First-principles data

When Na_i^0 in NaS7SiY3 (P6_3) (24-atom simulation cell) is calculated with LDA (remark: doubtful), the cell spin magnetic moment is 0.000 μ_B and the largest atomic spin magnetic moment is 0.000 μ_B. We ran LDA on H_i^0 in CrKSeTe (R3m) (28-atom simulation cell) and found that its cell spin magnetic moment is 20 μ_B and its largest atomic spin magnetic moment is 3.477 μ_B. We ran WC on Bi substituting for Ge (site 2 of 2) in MgSnGe2O6 (R3) (1 in 8) (remark: doubtful) and found that its cell spin magnetic moment is 0.465 μ_B and its largest atomic spin magnetic moment is 0.045 μ_B. We ran LDA on Nb_Si in hexagonal diamond silicon (P6_3/mmc) (1 out of 36) and found that its cell spin magnetic moment is 1 μ_B and its largest atomic spin magnetic moment is 0.510 μ_B. When Cu_Hf in cotunnite hafnium oxide (Pnma) (1 out of 16) is calculated with AM05 (remark: doubtful: the moment doesn't fit the electron count, so bands are partly filled on this k-mesh), the cell spin magnetic moment is 2.691 μ_B and the largest atomic spin magnetic moment is 0.744 μ_B. When a neutral Ge vacancy (site 2 of 2) in SnGe5N8 (I-4) (28-atom cell) is calculated with N12, the cell spin magnetic moment is 4.001 μ_B and the largest atomic spin magnetic moment is 0.563 μ_B. When Mo_V in magnesium vanadium oxide MgVO2 (I4_1/amd) (1 out of 8) is calculated with AM05 (remark: doubtful: the moment doesn't fit the electron count, so bands are partly filled on this k-mesh), the cell spin magnetic moment is 1.127 μ_B and the largest atomic spin magnetic moment is 2.308 μ_B. We ran r²SCAN on a neutral Zr-on-Al antisite (site 1 of 2) in PbAl2ZrO6 (R3) (70-atom cell) and found that its cell spin magnetic moment is 1 μ_B and its largest atomic spin magnetic moment is 0.180 μ_B.